First-principles data

r2SCAN meta-GGA gives AlTi2N in P6_3/mmc, No. 194 (MAX phase, [10-10] uniaxial tension, transverse stresses relaxed) a shortest Ti-N distance (among the unstrained crystal's neighbours, at the highest stress) of 2.02 Å, a longest Ti-N distance (among the unstrained crystal's neighbours, at the highest stress) of 2.49 Å, a shortest Al-Al distance (among the unstrained crystal's neighbours, at the highest stress) of 2.91 Å, a longest Al-Al distance (among the unstrained crystal's neighbours, at the highest stress) of 3.48 Å, a shortest Ti-Al distance (among the unstrained crystal's neighbours, at the highest stress) of 2.87 Å and a longest Ti-Al distance (among the unstrained crystal's neighbours, at the highest stress) of 2.88 Å.